Computed values

unsupported 5-cation-layer (111) slab cleaved from ferroelectric o-ZrO2 (Pca21), polar along c, each face carrying 2 H2O per 46 Å² surface cell
functional: LDA on r2SCAN+rVV10 geometries
remark: the same calculation in r2SCAN+rVV10 missed its lab check; includes the effect of the field from its faces' net charge; it may have no barrier to the lower form; only metastable
energy change from the bare film (per H2O taken up, negative if favorable): -1.674 eV

unsupported 8-cation-layer (101) slab cleaved from ferroelectric o-Hf0.5Zr0.5O2 (Pca21), c as the polar axis, Hf layers alternating with Zr layers, each surface carrying 3 adsorbed H2O per 37 Å²
functional: one-shot HSE06 on r2SCAN+rVV10 orbitals and geometries
remark: the same calculation in r2SCAN+rVV10 missed its lab check; includes the effect of the field from its faces' net charge; it may have no barrier to the lower form; only metastable
energy change from the bare film (per H2O taken up, negative if favorable): -1.276 eV